First-principles data

formula & system & method & remark & result \\
\hline
wurtzite-type AlN with strontium substituted on 25% and tin on 25% of the cation sites & cell relaxed to zero stress, single Al$_{24}$Sr$_{12}$Sn$_{12}$N$_{48}$ SQS, all units switched together via the layered hexagonal phase & PBEsol & not checked against measurements & switching barrier 240.0 meV per formula unit; energy of the reversed state relative to the start, with the dopants left in place -5.7 meV per formula unit \\
wurtzite-type Al$_{0.67}$Sc$_{0.33}$N with calcium substituted on 8.33% and hafnium on 8.33% of the cation sites & cell relaxed to zero stress, single Al$_{24}$Sc$_{16}$Hf$_4$Ca$_4$N$_{48}$ SQS, all units switched together via the layered hexagonal phase & PBEsol & not checked against measurements & switching barrier 25.2 meV per formula unit; energy of the reversed state relative to the start, with the dopants left in place 9.4 meV per formula unit; spontaneous polarization (half the charge switched along c) 80.5 μC/cm² \\
HfO$_2$ (polar orthorhombic, No. 29) doped with Mg and Mo on 3.12% and 3.12% of the cation sites respectively & σ = 0, Hf$_{30}$MgMoO$_{64}$ SQS (one configuration), homogeneous P reversal through Pbcm, O anions traversing the metal planes & PBEsol & not checked against measurements & switching barrier 161.1 meV per formula unit; energy of the reversed state relative to the start, with the dopants left in place -0.7 meV per formula unit; spontaneous polarization (half the charge switched along c) 68.8 μC/cm² \\
wurtzite-type GaN with lithium substituted on 16.7% and tantalum on 16.7% of the cation sites & cell relaxed to zero stress, single Ga$_{32}$Li$_8$Ta$_8$N$_{48}$ SQS, all units switched together via the layered hexagonal phase & PBEsol & not checked against measurements & switching barrier 159.2 meV per formula unit; energy of the reversed state relative to the start, with the dopants left in place -5.5 meV per formula unit; spontaneous polarization (half the charge switched along c) 115.9 μC/cm² \\
polar o-HfO$_2$ with 6.25% of the cations replaced by Nd and 1.56% of the O sites left vacant as compensation & (001) layer under equibiaxial strain of -2%, one Hf$_{30}$Nd$_2$O$_{63}$ special quasi-random cell, domain-wall-free polarization reversal through the tetragonal phase & LDA & not checked against measurements; the tetragonal structure is distorted & switching barrier 63.7 meV per formula unit; energy of the reversed state relative to the start, with the dopants left in place 37.1 meV per formula unit; spontaneous polarization (half the charge switched along c) 55.2 μC/cm² \\
polar o-ZrO$_2$ with 6.25% of the cations replaced by In and 1.56% of the O sites left vacant as compensation & (111) layer under equibiaxial strain of +2%, one Zr$_{30}$In$_2$O$_{63}$ special quasi-random cell, domain-wall-free polarization reversal through the tetragonal phase & PBEsol & not checked against measurements; probably an upper bound & switching barrier 21.3 meV per formula unit \\
polar o-Hf$_{0.5}$Zr$_{0.5}$O$_2$ with 3.12% of the cations replaced by Sr and 1.56% of the O sites left vacant as compensation & (111)-oriented film at -2% epitaxial strain, biaxial, one Zr$_{16}$Hf$_{15}$SrO$_{63}$ special quasirandom structure, uniform switching through the Pbcm phase, oxygen ions passing through the cation planes & LDA & not checked against measurements & switching barrier 128.1 meV per formula unit; energy of the reversed state relative to the start, with the dopants left in place -0.8 meV per formula unit; spontaneous polarization (half the charge switched along c) 63.2 μC/cm² \\
wurtzite BeO doped with 41.7% Zn on the cation sites & zero stress, one Be$_{28}$Zn$_{20}$O$_{48}$ SQS supercell, best unconstrained minimum-energy path found for switching 48 f.u. & HSE06 on r²SCAN+rVV10 geometries & not checked against measurements & switching barrier 42.2 meV per formula unit \\
polar orthorhombic (Pca21) Hf0.5Zr0.5O2 with Sc on 3.12% of the cation sites and P on 3.12% of the cation sites & stress-free, one quasi-random Hf15Zr15ScPO64 cell, lowest unconstrained path found for polarization reversal in 32 formula units & HSE06 on r²SCAN+rVV10 geometries & not checked against measurements & switching barrier 38.3 meV per formula unit \\
Hf$_{0.5}$Zr$_{0.5}$O$_2$ (Pca2₁) doped with Ti at 12.5% of the cation sublattice & (001) epitaxial film, biaxial strain of 0%, alloy modelled by one Hf$_{14}$Zr$_{14}$Ti$_4$O$_{64}$ SQS, spatially uniform switching where the spacer layers turn polar and the polar layers turn into spacers & HSE06 on r²SCAN+rVV10 geometries & not checked against measurements & switching barrier 43.4 meV per formula unit \\
wurtzite ZnO doped with 25% Mn on the cation sites & zero stress, one Zn$_{36}$Mn$_{12}$O$_{48}$ SQS supercell, best unconstrained minimum-energy path found for switching 48 f.u. & PBEsol & not checked against measurements; an electronic state is unsure; a structure has almost no gap, so the k-mesh may be too coarse & switching barrier 55.9 meV per formula unit \\
polar orthorhombic (Pca2_1) Hf$_{0.5}$Zr$_{0.5}$O$_2$, La on 6.25% of cation sites, Ce on 3.12% of cation sites, compensating O vacancies on 1.56% of O sites & zero stress, single Zr$_{15}$Hf$_{14}$La$_2$CeO$_{63}$ SQS cell, homogeneous polarization switching with polar and spacer layers interchanged & r²SCAN+rVV10 & not checked against measurements & switching barrier 45.1 meV per formula unit; energy of the reversed state relative to the start, with the dopants left in place 17.6 meV per formula unit; spontaneous polarization (half the charge switched along c) 44.7 μC/cm² \\